First-principles data

CuCo3 [P-6m2], point defect Pd_Cu, with 25% palladium by WC → mean density of states in a window of roughly ±0.4 eV centred on E_F 0.985 states/eV per atom, spin polarization P close to the Fermi level -56.98 %, net spin magnetisation per cell 19.75 Bohr magnetons, largest atomic spin magnetic moment 1.781 Bohr magnetons
Ti2VSn [P4/mmm] by GGA-PBEsol → formation enthalpy -0.27 eV atom⁻¹
Al16Ru7Ti6 [Fm-3m], neutral point defect V_Al (13-fold site), periodic cell with 29 atoms by GGA-PBEsol → mean density of states in a window of roughly ±0.4 eV centred on E_F 0.628 states/eV per atom
AuAg3Pd20 [I4/mmm] by GGA-PBEsol → mean density of states in a window of roughly ±0.4 eV centred on E_F 1.407 states/eV per atom, highest zone-center phonon frequency of the computed cell 228.6 cm⁻¹, excess enthalpy over a mechanical mixture of P4/mmm Pd5Au and P4/mmm Pd5Ag -2.698 meV atom⁻¹
La6SbTe3S2 [C2/m], (010) surface, 13.0 Å film by r²SCAN+SOC → mean density of states in a window of roughly ±0.2 eV centred on E_F 0.531 states/eV per atom
MoWTi2Se8 [Imm2], point defect Pb_Ti, substitution level 1/4 by MACE-MPA-0 (machine-learned potential) (remark: doubtful: it includes the strain energy of another functional's geometry) → substitution energy E_sub 3.69 eV
PdFeSb4 [P2_1/c], (010) facet, d_slab = 12.7 Å by r²SCAN+rVV10 (remark: doubtful: the cells may differ in a second way, such as a distortion that only some of them made, so their differences needn't come from the stated change) → surface formation energy 0.82 J m-2
BaCaIrZn6 [P3m1] by r²SCAN+SOC (remark: doubtful: the cell and its end members may not have kept one structure) → excess enthalpy over a mechanical mixture of P-3m1 Ca2IrZn6 and P-3m1 Ba2IrZn6 45.37 meV atom⁻¹